First-principles data

formula; symmetry; case; theory; remark; quadrupole coupling eQVzz/h of ¹¹B [MHz]; field-gradient asymmetry η; net spin on the atom (in its Voronoi cell) [electrons]; net s spin on the atom (in its PAW sphere) [electrons]; net p spin on the atom (in its PAW sphere) [electrons]
h-BN; P63/mmc; C on B's site next to a vacancy of N, at the measured lattice, charge -1, spin 1/2, about C1 symmetry, nucleus: B with 3 N at 1.42 to 1.47 Å, 2.42 Å from the atom with the most spin; DFT-HSE06; this charge is never the stable one; 3.68; 0.03; 0.029; 0.001; 0.017